Simulation summary

1. Hf6ZrNbN8 [No. 156]: HSE06 hybrid DFT (remark: doubtful: it includes the strain energy of another functional's geometry) energy of formation -1.78 eV/atom